DFT results

* Cu1 W1 [Pm-3m]: PBEsol volume 13.5 A^3/atom
* Al1 B2 N3 [Fmm2], P = 1 GPa: r²SCAN+rVV10 volume 9.8 A^3/atom